DFT results

## cadmium protactinium plutonium oxide (CdPaPuO6) in P42nm, no. 102
r2SCAN+U results
plutonium site moment: 2.78 μB

## lanthanum plutonium oxide (La2PuO6) in Immm, no. 71
r2SCAN results
plutonium site moment: 2.16 μB